formula, case, theory, remark, projectile kinetic energy [eV]
rearranged form of amorphous Si3N4 with F and NH, "one impact of a neutral 15 eV Ar atom, incident along the normal, aimed at a point 0.1 Å from the middle of the widest gap between the top atoms, on a line that passes 0.24 Å from H 1.7 Å below the top and 0.37 Å from N 2.5 Å below the top, slab at 0 K, at the moment of the greatest force on the projectile", r2SCAN molecular dynamics, "the total energy wasn't well conserved; one trajectory, not a mean; a learned potential made the glass", 6.09